DFT results

r2SCAN predicts that ZrTi2Al4 (I4/mmm) has a unscreened plasma energy of free electrons of 3.14 eV, a lowest plasmon of 16.29 eV, a sunlight absorbed by an opaque piece of 47 %, a daylight through a 10 nm film of 26 % and a mean interband ε2 from 800 to 2500 nm of 30.